When orthorhombic PtNa2As2 (space group Cmcm) is calculated with r2SCAN+rVV10, the formation energy per atom is -0.49 eV per atom.
When monoclinic FeSiS (space group P21/c) is calculated with DFT (PBE), the formation energy per atom is -0.39 eV per atom.
We ran DFT (r2SCAN) on cubic Ni5Mn4Li3Ge4 (space group P-43m) and found that its formation energy per atom is -0.32 eV per atom.
When UV2O6 (space group P-31m) is calculated with r2SCAN+U, the formation energy per atom is -2.83 eV per atom.